DFT results

ωB97X-D3(BJ) predicts that the gas-phase oxidative addition of HI to Pt(PF3)3 to form PtHI(PF3)3 (remark: the path may end in a higher isomer of the product) has an I–H distance in the product (broken bond) of 4.25 angstrom, a product Mayer bond order for the broken iodine–hydrogen bond of 0.12, a new Pt–I bond length in the product of 2.68 angstrom, a Mayer bond order (MBO) of the newly formed Pt–I bond in the product of 0.55, a new Pt–H bond length in the product of 1.57 angstrom and a Mayer bond order (MBO) of the newly formed Pt–H bond in the product of 0.78.